DFT results

* missing O atom near the interface of amorphous La₂O₃ with amorphous SiO₂, site with 2 La and 1 Si neighbors in amorphous La₂O₃, 0.5 Å away from interface 1: TASK (remark: one site in one model; not converged with the cell's size; the same calculation in HSE06 missed its lab check) transition level above valence band of amorphous La2O3 (+1/0) 2.27 eV
* missing O atom near the interface of amorphous La₂O₃ with amorphous HfO₂, distance to interface 2 = 2.2 Å, in a-HfO₂, Hf coordination number 4: TASK (remark: one site in one model; a metastable level in HSE06; the same calculation in HSE06 missed its lab check) transition level above valence band of amorphous La2O3 (+1/0) 2.74 eV, transition level above valence band of amorphous La2O3 (0/-1) 3.57 eV, transition level above valence band of amorphous La2O3 (-1/-2) 3.63 eV